MgHg2ZnTe4 (I-4) | PBE | enthalpy of formation: -0.43 eV per atom
Pb3SSeTe (P3m1) | PBE (remark: doubtful: it includes the strain energy of another functional's geometry) | enthalpy of formation: -0.47 eV per atom